r²SCAN predicts that KZrS2 in R-3m has a Debye temperature from elastic constants of 383.8 K.
r²SCAN predicts that Al4MgSr in #191 has a Debye temperature from elastic constants of 374.6 K.
r²SCAN predicts that NbRh2Zr2 in #71 (with the lattice vectors of Zr2NbCo2) has a Debye temperature from elastic constants of 303.6 K.
r²SCAN predicts that CdSnTe2 in #123 (with the lattice vectors of PbSnTe2) has a Debye temperature from elastic constants of 178.7 K.
GGA-PBEsol gives InTe4Zr2 in #10 a Debye temperature from elastic constants of 183.2 K.
HSE gives CoCuNiTi in #47 a Debye temperature from elastic constants of 491.1 K.
WC gives HfPo in P63/mmc a Debye temperature from elastic constants of 228.4 K.
r²SCAN predicts that Ga2O8PTa in #65 (at 6 gigapascals) has a Debye temperature from elastic constants of 682.0 K.
GGA-PBEsol predicts that La2AgAuIn4 in Amm2 has a Debye temperature from elastic constants of 222.6 K.
r²SCAN predicts that As6Ba3HfZr2 in #12 (with the lattice vectors of Ba3HfZr2P6) has a Debye temperature from elastic constants of 300.0 K.
r²SCAN gives FeB-type HfSi in Pnma a Debye temperature from elastic constants of 409.3 K.
HSE03 predicts that C2W in #166 has a Debye temperature from elastic constants of 583.6 K.
GGA-PBEsol gives Cl3NaSn in #8 a Debye temperature from elastic constants of 165.7 K.
r²SCAN gives Sc5Si4 in #12 a Debye temperature from elastic constants of 555.6 K.
GGA-PBEsol predicts that CoHf4Pt3 in #6 has a Debye temperature from elastic constants of 231.4 K.
r²SCAN gives Pt2CuZn in I4/mmm a Debye temperature from elastic constants of 277.9 K.